DFT results

| compound | space group | case | method | remark | result | experiment |
|---|---|---|---|---|---|---|
| Sn2MgGeO4 | Cm, #8 | - | LDA | - | electron effective mass 0.42 mₑ | - |
| BaBPF10 | P-62m, #189 | under biaxial strain of +1% in the (0001) plane | PBE | doubtful | hole effective mass m_h* harmonically averaged over directions 7.835 mₑ | - |
| face-centered cubic nickel | - | - | PBEsol | - | D_calc 9.397 g/cm^3; average nearest-neighbour interatomic distance 2.448 angstrom; lattice parameter along the a axis 3.462 angstrom; average distance from the Ni site to its 12 nearest neighbors 2.448 angstrom | density = 8.9 g/cm³ (cubic, 293 K), a = 3.52 Å |
| ordered W0.5Mo0.5O3 | P4/mmm, #123 | at 5 GPa | PBE | doubtful | D(E) averaged from about 0.2 eV below to about 0.2 eV above E_F 0.104 states/eV per atom | - |